Calculated properties

[harmonic transition-state theory on RPBE//rev-vdW-DF2] SiCl3CH3(ads) → SiCl2CH3(ads) + Cl(ads) on the Ru(0001) surface (remark: the reactant is unbound in this method, so this means little): log10 of the forward rate constant in s⁻¹ (200 °C) = 6.6, log10 of the forward rate constant in s⁻¹ (300 °C) = 7.7, log10 of the forward rate constant in s⁻¹ (400 °C) = 8.4
[r²SCAN+rVV10] free-standing θ-Al2O3(010) slab (C2/m) with 10 cation layers, indexed on a 11.8 × 2.9 × 5.6 Å cell, bare (remark: not checked against measurements; the k-mesh can miss a band edge): ionisation energy (mean of both faces) = 6.64 eV, electron affinity (mean of both faces) = 3.14 eV, theoretical band gap (counting any surface states) = 3.5 eV
[r²SCAN+rVV10] anatase TiO2 with 1 Ga for Ti and 1 Cl for O in 16 formula units, lowest arrangement found, stress-free, space group P1 (remark: not checked against measurements): effective coordination number of Ga = 4.3, largest displacement of Ga from its ideal site = 0.43 Å, largest displacement of O from its ideal site = 0.38 Å, largest displacement of Cl from its ideal site = 0.60 Å
[rev-vdW-DF2//r²SCAN+rVV10] RuO4 adsorbed on β-Si3N4(0001) with 6.0 OH and 6.0 NH per nm², coverage 0.67 per nm², intact (remark: not checked against measurements; the surface is metastable, as it has a lower form): adsorption energy (negative if bound) = -0.33 eV
[r²SCAN+rVV10//rev-vdW-DF2] CHNC(CH3)NC(ads) → CNC(CH3)NC(ads) + H(ads) on the Ni(111) surface (remark: the same calculation in rev-vdW-DF2 missed its lab check): activation barrier from the adsorbed reactant = 0.17 eV
[PBEsol on HSE06 geometries] monoclinic ZrO2 (P2_1/c), zirconium self-interstitial (Zr_i), charge -1, spin 1/2, about C1 symmetry, nucleus: Zr with 7 O at 2.04 to 2.29 Å, 3.37 Å from the atom with the most spin (remark: not checked against measurements): quadrupole coupling eQVzz/h of ⁹¹Zr = -27.6 MHz
[r²SCAN+rVV10] SiMe3Cl adsorbed on chlorinated rutile TiO2(110), with 2.6 terminal Cl and 2.6 bridging Cl per nm², coverage 0.87 per nm², intact: shortest bond from adsorbate Cl to surface Ti = 2.82 Å, largest change in Si-Cl bond length on adsorption = 0.063 Å, largest change in Si-C bond length on adsorption = -0.012 Å
[rev-vdW-DF2] CH3C(CH2)NC(CH3)N adsorbed on Cu(111) (remark: this method missed its lab check): formation energy (against CH4(g), NH3(g) and H2(g)) = 5.87 eV
[r²SCAN+rVV10 on rev-vdW-DF2 geometries] bare Co(0001), ordered monolayer of the carboxylic acid C9H18O2 (R-COOH → RCOO* + ½ H2, R = octyl), 4.76 molecules per nm², 1 per cell (remark: this kind of calculation missed its lab check; such changes were mostly too negative): change in work function on coating = -1.70 eV
[ωB97M-V/SMD//B3LYP-D4] H3O⁺-mediated Si–O bond hydrolysis in Si(OH)2F–OSiH3 (SiO2 cluster model) in aqueous solution, 3 further explicit waters, etchant at 1 mol/L, associative path (remark: this method missed its lab check; probably too high, as the hydronium must stay beside the bond): electronic energy of the product complex relative to the separated reactants = -17.6 kJ/mol
[HSE06 ΔSCF] Al2O3 on GaN(0001), O atom (bonded to 2 Al at 1.81 to 1.90 Å and 1 Ga at 1.87 Å; 2.7 Å from the defect's centre; 0.8 Å into the amorphous Al2O3 from the interface at the Ga face (0001) of GaN) at an O vacancy (charge 0; 0.8 Å into the amorphous Al2O3 from the interface at the Ga face (0001) of GaN) in a stack (remark: atoms' shifts narrowly missed their lab check; one small model of the interface; the glass has partly ordered): core-level O 1s binding-energy shift (relative to the same atom without the defect) = 0.12 eV
[r²SCAN ΔSCF on HSE06 geometries] SiO2/Si(001) (model 3), Si atom (bonded to 3 Si at 2.35 to 2.49 Å; 2.0 Å from the defect's centre; 7.8 Å into the Si from the interface) at a Si vacancy (charge 0; 8.8 Å into the Si from the interface) in a stack (remark: atoms' shifts narrowly missed their lab check; one small model of the interface; the frozen core made Si's shifts 12% too large in test molecules; not converged with the cell's size): core-level Si 2p binding-energy shift (relative to the same atom without the defect) = -0.04 eV
[RPBE//r²SCAN+rVV10] amorphous HfO2 with 6.7×10¹⁴ F atoms/cm², reaction Hf* + 4 F* + 3 HCl(g) → Hf vacancy + HfFCl3(g) + 3 HF(g) at a top Hf atom (originally bonded to 5 F and 1 O), 1.19 nm² cell (remark: r2SCAN+rVV10 missed its lab check on which materials etch; one patch of a glass that a learned potential made; the surface is metastable, as it has a lower form): overall reaction energy per atom removed = 2.18 eV
[r2SCAN] non-crystalline In–Ga–Zn oxide with [In]:[Ga]:[Zn] = 4:2:3, O atom (bonded to 2 In, 1 Ga and 1 Zn; 3.55 Å from the defect) at an O vacancy holding one H (charge -1; as H on metal; the missing O was bonded to 2 In and 2 Ga; nearest metals In at 1.5 Å, Zn at 1.7 Å, In at 2.3 Å, Ga at 2.8 Å and Ga at 3.7 Å) (remark: such values missed their lab check; a learned potential made the glass; metals trap two of the electrons, and in HSE06 such forms are almost never as stable as charge +1): quadrupole coupling C_Q of ¹⁷O = 2.14 MHz, field-gradient asymmetry η = 0.67
[r²SCAN+rVV10] carbon-doped oxide (SiCOH) with one CH3 per Si (amorphous Si22C22O33H66 model), one H2O molecule, at one cell's lowest site, centred 2.72 Å from the nearest atom of the undisturbed glass, closest contact H to O 2.14 Å, at rest (remark: the glass is a bond-switching model): Bader charge of the molecule = -0.02 e, longest bond length in the molecule = 0.972 Å, largest displacement of an atom of the glass = 0.26 Å, strain energy of the glass = 0.04 eV
[r²SCAN on r²SCAN+rVV10 geometries] AlN(10-10) (clean surface), C atom (in CH3; bonded to 3 H, and to Al of the surface) of reacted SiMe3(NMe2) (split into C4H12NSi (on Al and N) and CH3 (on Al)), coverage 1.08 per nm² (remark: other products may be lower): Bader charge of C (ground state) = -0.71 e, Bader charge of C (with the core hole, counting its charge) = -1.37 e, adsorbate's gain of Bader electrons with the core hole (which overstates the charge transfer) = 0.18
[r2SCAN] Mo (Im-3m), slip by 1/2[1-11] on the (110) plane, under 2% tensile biaxial strain in the plane: slip vector length = 2.783 Å
[ωB97M-V//r²SCAN+rVV10] ZrF4(100) in the β phase, reaction ZrI2* + F* + SiI4(g) → ZrI3* + SiFI3(g) at a top Zr atom (originally bonded to 6 F), 1.54 nm² cell (remark: not checked against measurements): reaction energy of the ligand's uptake = 0.78 eV
[transition-state theory on HSE06-D3(BJ)//r²SCAN+rVV10] amorphous SiO2 film surface with an areal OH density of 4.1/nm², reaction [CH3O3S]* + HfCl4 → Cl* + [CH3O3S]HfCl3 at a full inhibitor layer of methanesulfonic acid (bound by MeSO3H + OH* → CH3SO3* + H2O; 3.4 per nm²), 1.45 nm² cell, gas at 10 Pa (remark: not checked against measurements; one patch of a glass that a learned potential made; the slab has a lower form; with estimated vibrations): Arrhenius activation energy of the reaction from the adsorbed state (250 °C) = 1.35 eV, log10 of the rate constant of the reaction from the adsorbed state in s⁻¹ (250 °C) = 0.1, log10 of the reverse rate constant in s⁻¹ (250 °C) = 4.4, Arrhenius activation energy of desorption of the gaseous product (250 °C) = 1.38 eV, log10 of the rate constant of desorption of the gaseous product in s⁻¹ (250 °C) = 7.0, log10 of the reaction probability per collision (250 °C) = -5.6
[optB88-vdW//rev-vdW-DF2] CCCCC/IrAl(110) with mixed Al/Ir termination (remark: the same calculation in rev-vdW-DF2 missed its lab check): formation energy (against CH4(g) and H2(g)) = 9.77 eV
[r²SCAN + Landauer transport] N at the Σ3(111)[1-10] coherent twin boundary in fcc Rh, interstitial, 1.33 solute atoms per nm² (remark: this method missed its lab check on pure metals' clean boundaries; the solute hardly binds there; the solute's site lies off the boundary plane; may not be converged): specific resistance added to the clean boundary's = 0.0431 fΩ m², specific resistance = 0.117 fΩ m², mean electron reflection probability = 20.5 %, Landauer conductance per area = 1.759 ×10¹⁵ S/m²
[LAK on r²SCAN geometries] amorphous InGaZnO4 of low density (5.53 g/cm³), O atom (bonded to 1 In, 1 Ga and 2 Zn; 2.99 Å from the defect) at interstitial H (charge -1; as H on metal; nearest metals Ga at 1.6 Å, Zn at 2.0 Å, Ga at 2.6 Å, Zn at 3.1 Å and In at 3.2 Å) (remark: such values missed their lab check; a learned potential made the glass; usually not the lowest form at this charge; the sign means little, as η is near 1): quadrupole coupling C_Q of ¹⁷O = 3.15 MHz
[r2SCAN] c-In2O3, carbon–nitrogen complex (CO–NO), charge +3, C1 symmetry, local vibrational mode: the 7th highest of 7, in a phonon gap (remark: its lab check passed, but had no case like this): harmonic wavenumber = 276 cm-1, harmonic wavenumber (¹⁵N in place of ¹⁴N at the defect's N) = 274 cm-1, harmonic wavenumber (¹³C in place of ¹²C at the defect's C) = 275 cm-1
[scalar-relativistic ωB97M-V] pair of neutral Tc and Hf atoms in vacuum, lowest electronic state found, head-on collision, by centre-of-mass energy (remark: not checked against measurements): distance of closest approach (at 300 eV) = 0.930 Å, distance of closest approach (at 1000 eV) = 0.705 Å, distance of closest approach (at 3000 eV) = 0.521 Å
[r2SCAN] amorphous In-Ga-Zn oxide (In:Ga:Zn = 2:1:1), O atom (bonded to 1 In and 2 Ga; 3.51 Å from the defect) at an O vacancy (charge 0; the missing O was bonded to 1 In and 2 Ga; nearest metals Ga at 1.6 Å, Ga at 1.6 Å, In at 2.1 Å, Zn at 3.2 Å and In at 3.2 Å) (remark: such values missed their lab check; a learned potential made the glass): quadrupole coupling C_Q of ¹⁷O = 4.70 MHz, field-gradient asymmetry η = 0.20
[rev-vdW-DF2] CCCCC* → CCC* + C2* step on the Si-terminated PtSi(011) surface, indexed with b < a < c (remark: this method missed its lab check; a much lower path may exist): activation barrier from the adsorbed reactant = 2.61 eV
[ωB97M-V/SMD//B3LYP-D4 with 12 explicit outer waters] ligand substitution [Zn(H2O)6]²⁺ + HPO4²⁻ ⇄ [Zn(HPO4)(H2O)5]⁰ + H2O in aqueous medium, ligand, in any protonation state: phosphate (remark: this method missed its lab check; the method's mean absolute error on like measurements is 1.8 log units): log10 of the binding constant at 25 °C = 5.0, standard Gibbs energy of reaction at 25 °C = -28.6 kJ/mol
[LDA] (B, La)-codoped w-AlN with B on 12.5% and La on 12.5% of cation sites, stress-free, one quasi-random Al36B6La6N48 cell: static permittivity perpendicular to c (at fixed strain) = 13.17, static permittivity along c (at fixed strain) = 14.40
[HSE06 ΔSCF on r²SCAN+rVV10 geometries] clean Si(100)-p(2×2) with buckled dimers, C atom (bonded to 3 H and C; one of 2 alike) of intact adsorbed SiH3(NEt2), coverage 0.85 per nm² (remark: not checked against measurements; at best metastable, as a reacted form is lower): core-level C 1s binding-energy shift (relative to C bonded to 3 H and C in gaseous SiH3(NEt2)) = -0.34 eV
[optB88-vdW//PBE0-D3(BJ)] gas-phase reaction CH3CH(CH3)NCH2 → CH3CHCH2 + CH2NH (remark: not checked against measurements): reaction enthalpy at 298 K = 89.7 kJ/mol
[HSE06 (partly with r²SCAN force constants) + T-matrix and Boltzmann transport] ZB GaAs, platinum substituting for gallium (PtGa), charge -1, no free-carrier scattering, 1e20 defects/cm³ (remark: the same calculation in r2SCAN missed its lab check on dopants that give free carriers; the defect's scattering is probably a little low; rough, as its electronic state depends on the k-points; the force constants are rough): mean phonon-defect scattering rate from the force-constant change alone (0.5 THz) = 0.076 ns⁻¹, mean phonon-defect scattering rate from the force-constant change alone (1 THz) = 1.9 ns⁻¹, mean phonon-defect scattering rate from the force-constant change alone (1.5 THz) = 41 ns⁻¹, mean phonon-defect scattering rate from the force-constant change alone (2 THz) = 82 ns⁻¹, mean phonon-defect scattering rate from the force-constant change alone (3 THz) = 55 ns⁻¹, mean phonon-defect scattering rate from the force-constant change alone (4 THz) = 10 ns⁻¹
[scalar-relativistic r²SCAN] pair of neutral Co and Cd atoms in vacuum, lowest electronic state found, positive if the Cd end is positive: dipole moment (2.2 Å apart) = 0.21 D, dipole moment (2.4 Å apart) = 0.32 D